Computed values

gaseous Mo(SiCl3)I3 / ωB97M-V//ωB97X-D3(BJ) / ground-state spin degeneracy 2S+1: 3
non-crystalline Ga<sub>2</sub>O<sub>3</sub>, Ga atom (bonded to 5 O; to 4 O without the defect; 2.80 Å from the defect) at interstitial H (charge -1; as a hydroxyl; nearest metals Ga at 2.3 Å, Ga at 2.5 Å, Ga at 2.7 Å, Ga at 2.8 Å and Ga at 3.0 Å) / r2SCAN (remark: not checked against measurements; a learned potential made the glass; metals trap two of the electrons; includes a lasting rearrangement of the glass; without the cell's charged background, about 0.2 eV higher per unit of positive charge; with the core hole its sign may differ) / initial-state ΔBE(Ga 1s) vs. the Ga mean in the defect-free film: -0.01 eV / defect-induced initial-state shift in the Ga 1s binding energy of the same atom: 0.13 eV
bare Pt(111), C atom (bonded to 3 H and N; one of 8 alike) of intact adsorbed Hf(NMe2)4, coverage 0.94 per nm² / r2SCAN ΔSCF on r2SCAN+rVV10 geometries (remark: not checked against measurements) / core-level C 1s binding-energy shift (relative to C bonded to 3 H and N in gaseous Hf(NMe2)4, a mean over 8 such atoms, after adding the adsorbate-free surface's work function): -0.55 eV / initial-state part of the C 1s shift (relative to C bonded to 3 H and N in gaseous Hf(NMe2)4, a mean over 8 such atoms, after adding the adsorbate-free surface's work function): 1.71 eV / final-state (screening) part of the C 1s shift (relative to C bonded to 3 H and N in gaseous Hf(NMe2)4, a mean over 8 such atoms, after adding the adsorbate-free surface's work function): -2.26 eV
gas-phase dissociation MoCpH(CO) → MoH(CO) + Cp / CCSD(T)//ωB97X-D3(BJ) (remark: not checked against measurements; some of this molecule's thresholds have a large triples correction) / dissociation energy at 0 K: 4.25 eV
β-Si<sub>3</sub>N<sub>4</sub>(0001) surface with 6.0 NH<sub>2</sub>/nm² and 6.0 NH/nm², reaction N-SiH2(NHtBu)* + NH2 → N-SiH2(NH2)* + NHtBu (ligand's substitution by a radical; following N-H* + SiH2(NHtBu)2 → N-SiH2(NHtBu)* + tBuNH2; the grafted Si is bonded to one NH of the surface), 1.50 nm² cell / transition-state theory on HSE06-D3(BJ)//r2SCAN+rVV10 with a CCSD(T) cluster correction (remark: not checked against measurements; a barrierless path may exist) / log10 of the gas-surface reaction rate in s⁻¹ per free site at a reactant gas pressure of 1 Torr and 100 °C: 0.9 / log10 of the gas-surface reaction rate in s⁻¹ per free site at a reactant gas pressure of 1 Torr and 200 °C: 1.1 / log10 of the gas-surface reaction rate in s⁻¹ per free site at a reactant gas pressure of 1 Torr and 300 °C: 1.3 / log10 of the gas-surface reaction rate in s⁻¹ per free site at a reactant gas pressure of 1 Torr and 400 °C: 1.5 / log10 of the rate constant in s⁻¹ from the start of the path at 100 °C: 9.2
cleavage of the Ge–O bond by aqueous OH⁻ in the Ge(OH)<sub>3</sub>-OGe(OH)<sub>3</sub> cluster model of GeO<sub>2</sub>, 6 further explicit waters, etchant at 1 mol/L, associative path / r2SCAN-D4/SMD//B3LYP-D4 (remark: this method missed its lab check; the change with temperature is unreliable) / log10(k<sub>Eyring</sub>/s⁻¹) per bond at 80 °C with 1 mol/L etchant: 9.6
CuAu-I ordered InGaAs2 (space group P-4m2), As on Ga's site, net spin 0 μB at charge +2 and 1 μB at charge +1 / r2SCAN (remark: such barriers missed their lab check, and real ones can be far lower) / classical electron-capture energy barrier from the crossing of the configuration-coordinate curves, initial charge +2: 0.03 eV / nonradiative electron capture barrier in the Marcus approximation, charge state +2 before capture: 0.03 eV / classical hole trapping barrier from configuration-coordinate potential energy curves, defect charge +1 before capture: 0.03 eV / hole capture barrier from Marcus theory (initial charge state +1): 0.03 eV
Sn-substituted AlSb (F-43m, 3.12% Sn occupancy on the Al site, 5.4×10²⁰ cm⁻³), periodic array of neutral dopants, at the undoped r2SCAN+rVV10 lattice, site symmetry -43m / r2SCAN (remark: not checked against measurements) / mean nearest-neighbour distance of tin: 2.855 angstrom / displacement of the Sn atom from its ideal lattice site: 0.00 angstrom / avg. NN bond length of the replaced host atom (undoped): 2.667 angstrom
α-Ga2O3 (R-3c) with Ge on 1.56% of the Ga sites (6.5×10²⁰ cm⁻³), periodic array of neutral dopants, at the undoped r2SCAN lattice, no spin-orbit coupling / TASK on r2SCAN geometries (remark: the same calculation in HSE06 missed its lab check) / Fermi level position with respect to the valence band edge (E<sub>F</sub> − E<sub>v</sub>): 5.317 eV / m*<sub>e</sub>,opt: 0.390 m₀ / bare free-carrier plasmon energy: 1.51 eV
amorphous InGaZnO4 (cooled at 3 K/ps), O atom (neighbours Zn at 1.88 Å (which has 4 O), In at 2.09 Å (5 O), In at 2.09 Å (6 O)), defect-free, quenched sample 8, 1 eV broadening, energy scale calibrated to ZnO's measured peak / r2SCAN with half a core hole (remark: not checked against measurements; a learned potential made the glass) / O K-edge absorption cross section at the 1st of 4 peaks: 1.01 Mb / O K-edge absorption cross section at the 2nd of 4 peaks: 0.83 Mb / O K-edge absorption cross section at the 3rd of 4 peaks: 0.75 Mb / oxygen K-edge X-ray absorption cross section at peak 4 of 4: 0.72 Mb
otherwise H-covered Ge(001)-2×1, reaction Cl* + H* → HCl(g) (recombinative desorption) at facing atoms of two dimer rows (Ge-Cl and Sn-H), 2.56 nm² cell / r2SCAN+rVV10 / change in activation barrier due to zero-point energy: -0.04 eV / change in zero-point energy on reaction to the separated products: -0.03 eV
Si vacancy near the interface of nitridated SiO<sub>2</sub> with the polar faces of 4H-SiC, 3.8 Å into the 4H-SiC from interface 2, the C face, (000-1), of 4H-SiC against nitrided SiO2, at a site bonded to 4 C / HSE06 (remark: one site in one model; the defect moves or rebonds away from this site; its rebonding leaves an atom further out short of a bond; this method missed its lab check) / effective electron correlation energy, U_eff, of the defect in charge state +1: 0.98 eV / effective electron correlation energy, U_eff, of the defect in charge state 0: -0.21 eV
a-InGaO (In:Ga = 1:5), O atom (bonded to 3 Ga at 1.83 to 1.96 Å), defect-free, quenched sample 6 / r2SCAN (remark: such values missed their lab check; a learned potential made the glass) / nuclear quadrupole coupling constant C_Q of ¹⁷O: 6.15 MHz / asymmetry parameter of the nuclear quadrupole interaction: 0.10
hydroxylated monoclinic HfO<sub>2</sub> (-111) facet with 2.3 terminal OH and 2.3 μ-OH groups per nm², surface O atom (bonded to H and Hf, and to Hf of the adsorbate; donating an H bond to O; 0.1 Å above the adsorbate-free surface's top heavy atom) beside intact adsorbed HfCp2Cl2, coverage 0.76 per nm² / r2SCAN ΔSCF on r2SCAN+rVV10 geometries (remark: its lab check passed, but had no case like this) / O 1s BE (vs. E<sub>vac</sub> of the adsorbate-free surface, one-point calibration to experiment): 536.34 eV / O 1s BE shift from the substrate signal: 1.14 eV / initial-state part of BE(O 1s) − BE(substrate O 1s): 0.41 eV / core-hole screening contribution to the O 1s BE shift relative to the substrate signal: 0.73 eV
4H-SiC (space group #186), Ga<sub>Si</sub>–B<sub>Si</sub> center, in its lowest form at each charge / HSE06 (remark: the pair may not be bound; not checked against measurements) / charge-state transition level (-1/-2) referenced to the VBM: 1.06 eV / linear pressure coefficient of ε(-1/-2) − E<sub>VBM</sub>: 3 meV/GPa / pressure coefficient of E<sub>C</sub> − ε(-1/-2): 0 meV/GPa
AlSb (space group F-43m), O on Sb's site at the Sb core of the 90° Shockley partial, Burgers vector 1/6⟨112⟩, line along ⟨110⟩, glide plane (111), core structure: glide set, with the double-period reconstruction, one defect per 17.5 Å of line / r2SCAN (remark: this method missed its lab check in Si; includes the potential of a charged line, which depends on the cell) / defect–dislocation interaction energy, attraction counted as positive, Fermi energy 0.31 eV above the valence band edge: 1.96 eV / defect–dislocation interaction energy, attraction counted as positive, Fermi energy 0.77 eV above the valence band edge: 2.40 eV
amorphous oxide with a metal composition of In:Ga:Zn = 3:2:1, O atom (bonded to 1 In, 1 Ga and 1 Zn; 3.07 Å from the defect) at an O vacancy (charge +2; the missing O was bonded to 4 In; nearest metals In at 2.2 Å, In at 2.4 Å, In at 2.5 Å, In at 2.5 Å and In at 3.0 Å) / r2SCAN (remark: not checked against measurements; a learned potential made the glass; without the cell's charged background, about 0.2 eV higher per unit of positive charge; with the core hole its sign may differ) / initial-state ΔBE(O 1s) vs. the O mean in the defect-free film: -0.30 eV / defect-induced initial-state shift in the O 1s binding energy of the same atom: 0.37 eV
the gas-phase oxidative addition RhCl(PF3) + H2S → RhH(SH)Cl(PF3) / ωB97X-D3(BJ) / transition-state entropy at 298 K and 1 bar relative to the separated reactants, singlet path: -159.8 J/(mol K) / zero-point energy correction to the transition-state enthalpy relative to separated reactants, singlet pathway: 4.4 kJ/mol
amorphous oxide with a metal composition of In:Ga:Zn = 4:1:1, O atom (bonded to 4 In; 3.28 Å from the defect) at an O vacancy holding one H (charge +1; as H on metal; the missing O was bonded to 4 In; nearest metals In at 2.1 Å, In at 2.2 Å, In at 2.3 Å, In at 2.8 Å and In at 3.8 Å) / r2SCAN (remark: such values missed their lab check; a learned potential made the glass) / nuclear quadrupole coupling constant C_Q of ¹⁷O: -3.08 MHz / asymmetry parameter of the nuclear quadrupole interaction: 0.20
a-GaZnO (Ga:Zn = 1:2), O atom (bonded to 1 Ga and 2 Zn; 2.96 Å from the defect) at interstitial H (charge -1; as H on metal; nearest metals Zn at 1.6 Å, Zn at 1.7 Å, Ga at 2.7 Å, Zn at 3.0 Å and Ga at 3.5 Å) / HSE06 on r2SCAN geometries (remark: such values missed their lab check; a learned potential made the glass; usually not the lowest form at this charge; includes a lasting rearrangement of the glass) / nuclear quadrupole coupling constant C_Q of ¹⁷O: 5.01 MHz
m-ZrO<sub>2</sub>, Fe<sub>Zr</sub>, charge -2, spin 2, about C1 symmetry, nucleus: Fe with 6 O at 2.09 to 2.34 Å, part of the defect and with the most spin / HSE06 (remark: transition-metal guests' couplings missed their lab check; the orbital term is left out, and may be large) / ⁵⁷Fe Fermi contact coupling: -22.2 MHz / axial component T of the ⁵⁷Fe hyperfine tensor (A∥ = a<sub>iso</sub> + 2T): 5.80 MHz
reaction WOF4 + (CH3)2NNH2 → WO(CH3N(CH3)NH)F3 + HF in the gas phase / PBE0-D3(BJ)//ωB97X-D3(BJ) (remark: the same calculation in ωB97M-V missed its lab check on activation energies; the saddle lies below the separated products) / activation enthalpy ΔH‡ at 298 K for the singlet pathway from isolated reactants: -20.3 kJ/mol
fluorinated α-Al2O3(0001), with 15.3 bridging F per nm², band of the antisymmetric Al-F stretch of F bonded to two Al (mixed with the Al-F stretch of F bonded to two Al; the higher in wavenumber of 2 such; 2 modes per cell), 1.4 nm² cell / PBEsol (remark: not checked against measurements) / absolute IR intensity A per cell (E-field perpendicular to the surface): 57 km/mol
W-on-Ga substitutional defect near the amorphous HfO<sub>2</sub>/amorphous InGa<sub>3</sub>Zn<sub>2</sub>O<sub>8</sub> heterointerface, 1.5 Å into the amorphous InGa3Zn2O8 from interface 1 / TASK (remark: one site in one model; shallow levels aren't counted; includes a wider rearrangement of the stack) / stable charge state q for any E<sub>F</sub> in the a-InGa<sub>3</sub>Zn<sub>2</sub>O<sub>8</sub> gap: 3 e
SiF<sub>3</sub>-N(SiH<sub>3</sub>)<sub>2</sub> + H2O reaction in aqueous solution (Si–N cleavage, silicon nitride cluster model), 6 further explicit waters, in pure water, associative path / PBE0-D3(BJ)/SMD//B3LYP-D4 (remark: this method missed its lab check) / ΔG(separated reactants → reactant complex) at 25 °C: 26.2 kJ/mol / ΔG(INT1, adduct) at 25 °C relative to separated reactants: -3.2 kJ/mol / TS2 free energy referenced to the free reactants (H-transfer step, T = 25 °C): -0.6 kJ/mol / Gibbs energy ΔG of the 2nd intermediate (addition complex) relative to the infinitely separated reactants at 25 °C: -1.4 kJ/mol / ΔG‡ for H transfer via TS3 measured from the separated reactants at 25 °C: 17.1 kJ/mol / Gibbs free energy of the third intermediate (adduct) relative to the separated reactants at 25 °C: 8.5 kJ/mol
GaAs(110) with OH and H coadsorbed one per site on all first-layer Ga and As atoms respectively, band of the O-H stretch of weakly hydrogen-bonded OH bonded to Ga (one mode per cell) at the reacting site after the step O-H* + MoO2Cl2 → O-MoO2Cl* + HCl, 1.4 nm² cell / r2SCAN+rVV10 (remark: not checked against measurements; the product may have lower forms) / absolute IR intensity A per cell (E-field perpendicular to the surface): 4.3 km/mol
first transition state in the aqueous cleavage of the Si-N bond of Si(SiH3)2(NH2)-NHSiH3 (a cluster model of silicon-rich nitride) by OH⁻, 3 further explicit waters, etchant at 1 mol/L, associative path; at this point: Si-O forms / ωB97M-V/SMD//B3LYP-D4 / Wiberg bond index (WBI) for the Si-N bond to the departing group: 0.81 / IAO charge on the central Si atom: 0.96 e / net atomic charge of the leaving N from IAO population analysis: -1.16 e / Wiberg bond order of the Si–O bond being formed: 0.11
wurtzite CdSe (P63mc) with In on 2.78% of the Cd sites (4.9×10²⁰ cm⁻³), periodic array of neutral dopants, at the undoped r2SCAN+rVV10 lattice / r2SCAN (remark: not checked against measurements) / shift of the Fermi level relative to the conduction band edge due to spin-orbit coupling (rigid-band undoped host, same electron count): 0.002 eV
aqueous etch step in which H<sub>3</sub>PO<sub>4</sub> breaks the Si-O bond of the Hf-silicate cluster SiF<sub>3</sub>-OHf(OH)<sub>3</sub>, 3 further explicit waters, etchant at 1 mol/L, associative path / ωB97M-V/SMD//B3LYP-D4 (remark: this method missed its lab check; the change with temperature is unreliable; the metal has fewer neighbors than in many solids, so may react far more easily than its film; the metal may hold too few waters; forms with a further bridge, which can be much lower, were left out) / free energy of activation ΔG<sub>act</sub> (80 °C, max. rise from reactants or any prior minimum): 54.0 kJ/mol / log10(k<sub>Eyring</sub>/s⁻¹) per bond at 80 °C with 1 mol/L etchant: 4.9 / free energy of activation ΔG<sub>act</sub> (160 °C, max. rise from reactants or any prior minimum): 53.4 kJ/mol / log10(k<sub>Eyring</sub>/s⁻¹) per bond at 160 °C with 1 mol/L etchant: 6.5
wurtzite ZnO (space group P63mc), Ag on Zn's site next to Mg on Zn's site, charge -1 / r2SCAN (remark: such values missed their lab check) / defect-induced change in the 1s binding energy of one oxygen atom 4.6 Å from the center of the defect (initial-state model, relative to the perfect crystal): -0.24 eV
amorphous oxide with a metal composition of In:Ga:Zn = 5:1:6, Zn atom (bonded to 4 O; 3.32 Å from the defect) at an O vacancy (charge 0; the missing O was bonded to 1 In, 1 Ga and 2 Zn; nearest metals Ga at 1.4 Å, Zn at 1.6 Å, Zn at 1.7 Å, In at 2.7 Å and Zn at 3.3 Å) / r2SCAN (remark: not checked against measurements; a learned potential made the glass; with the core hole its sign may differ) / initial-state ΔBE(Zn 1s) vs. the Zn mean in the defect-free film: 0.32 eV / defect-induced initial-state shift in the Zn 1s binding energy of the same atom: -0.04 eV
Cu on the Si site at the (114)[1-10] symmetric tilt grain boundary in C11b MoSi<sub>2</sub>, substituting on the most open Si site, one solute atom per 0.81 nm² / r2SCAN (remark: not checked against measurements) / E<sub>seg</sub> relative to a substitutional site in bulk MoSi<sub>2</sub> (negative if bound): -0.49 eV